First-principles data

When a neutral oxygen interstitial in sodium gold selenide NaAuSe2 [P21/c, #14] (32-site supercell) is calculated with DFT (r2SCAN), the largest atomic shift in the host crystal is 0.396 angstrom.